r²SCAN+rVV10 predicts that the etch step (*Ge)(*GeH)2GeF + F2(g) → (*GeH)2GeF2 + *GeF (F2 breaking the Ge-Ge back bond) on hydrogen-terminated germanium (110) with one Ge-H bond per top-layer atom (simulation box with 1.36 nm² in-plane area) has a ZPE correction to the reaction energy (separated reactants → product) of 0.05 eV. r²SCAN+rVV10 predicts that a P-3m1 hexagonal La2O3 (0001) film, free-standing, 4 cation layers (indices based on a 3.9 × 3.9 × 6.1 Å unit cell, 2×2 supercell, coverage of 1 H2O per 53 Å² on each side) (remark: not checked against measurements; it may have no barrier to the lower form; only metastable) has a tensile surface stress along the 7.86 Å in-plane lattice vector (compression negative) of 0.53 N/m, a τ⊥ (surface stress normal to the 7.86 Å cell edge, tension positive) of 0.65 N/m and a shear surface stress along the 7.86 Å cell edge (absolute value) of 0.11 N/m. r²SCAN ΔSCF predicts that a Hf atom (bonded to 5 O at 2.05 to 2.42 Å and 1 Ti at 3.03 Å; 3.8 Å from the defect's centre; 2.7 Å into the orthorhombic Hf0.5Zr0.5O2 from the electrode's outer plane that the polarization points away from) at F on O's site (1.4 Å outside the electrode's outer plane that the polarization points away from) in a stack of TiN(111)/orthorhombic Hf0.5Zr0.5O2/TiN(111) stack (remark: atoms' shifts narrowly missed their lab check; one small model of the interface; atoms move off their sites; the stack's own moments are left out; a final state screened by an electron from the metal, up to 1 eV under the poorly screened one; the oxide's binding energies are probably too high) has a ΔBE (Hf 4f, Fermi-referenced solid minus vacuum-referenced HfF4 gas) of -9.17 eV. ωB97M-V/C-PCM//B3LYP-D4 predicts that the aqueous cleavage of the Si-C bond of Si(OH)-CH2 at a corner of the cage Si4(CH2)6, whose other corners bear H (a cluster model of SiC) by acid hydrolysis with H3O⁺ (3 further explicit waters, etchant at 1 mol/L, dissociative path) (remark: this method missed its lab check; probably too high, as the hydronium must stay beside the bond) has a Gibbs free energy barrier at 25 °C (largest rise from the reactants or any preceding minimum) of 156.2 kJ/mol and a log10 of the reaction rate per bond in 1/s from the Eyring equation at 25 °C with 1 M etchant of -14.6. harmonic transition-state theory on optB88-vdW//rev-vdW-DF2 gives the reaction SiF3* → SiF2* + F* on Co/Si-terminated CoSi2(110) (remark: the same calculation in rev-vdW-DF2 missed its lab check on barriers) a log10(k1/s⁻¹), forward step, T = 200 °C of 7.3, a log10(k1/s⁻¹), forward step, T = 300 °C of 8.3, a log10(k1/s⁻¹), forward step, T = 400 °C of 8.9 and a log10 of the reverse rate constant in s⁻¹ at 300 °C, per site at unit coverages of 11.6. r²SCAN molecular dynamics predicts that the recoil ejection of O from the surface of (10-10) facet of β-Si3N4, bare before replacement of 2 N by 3 O at 0.8 nm⁻² (T = 0 K, cell area A = 1.32 nm², E_recoil = 9.445 eV, outward and ⊥ surface, outermost O bound to 2 substrate Si atoms, single trajectory) has a site-projected magnetic moment of the O (atomic spheres) at 5.27 fs of 0.00 μ_B, a site-projected magnetic moment of the O (atomic spheres) at 11.93 fs of 0.00 μ_B, a site-projected magnetic moment of the O (atomic spheres) at 21.81 fs of 1.15 μ_B, a site-projected magnetic moment of the O (atomic spheres) at 33.72 fs of 1.36 μ_B, a site-projected magnetic moment of the O (atomic spheres) at 53.19 fs of 1.43 μ_B and a site-projected magnetic moment of the O (atomic spheres) at 75.65 fs of 1.48 μ_B. RPBE predicts that Ta diffusion in fcc Cu along the Σ3 (111) symmetric tilt grain boundary with tilt axis [1-10] (remark: the same calculation in r2SCAN missed its lab check) has a diffusion barrier of the Ta_CuV_Cu pair along [1-10] of 0.79 eV and a diffusion barrier of the Ta_CuV_Cu pair along [11-2] of 0.79 eV. optB88-vdW//rev-vdW-DF2 predicts that Rh(CH2CHCHCH2)Cp adsorbed on Rh(211) precovered with 7.9 NH per nm² (slab area 1.78 × 10⁻¹⁴ cm² per cell) (remark: the same calculation in rev-vdW-DF2 missed its lab check on clean surfaces) has a formation energy (against Rh(CH2CHCHCH2)Cp(g)) of -1.15 eV.